Computed values

[r2SCAN on HSE06 geometries] h-BN (P63/mmc), N on B's site next to O on N's site, at the measured lattice, charge 0, spin 1/2, about Cs symmetry: combined contribution of all boron atoms to the net spin magnetisation = 0.16 electrons, combined contribution of all nitrogen atoms to the net spin magnetisation = 0.82 electrons, combined contribution of all oxygen atoms to the net spin magnetisation = 0.03 electrons